- SrCuNiP2 in I-4m2, tetragonal, (100) surface, t_film = 6.0 Å: DFT-PBEsol (remark: doubtful) average DOS within approximately ±0.2 eV of the Fermi level 0.487 states/eV per atom
- VCo2NiSi5 in Imm2, orthorhombic, (100) surface, t_film = 3.7 Å: DFT (LDA) E_vac − E_F 4.6 eV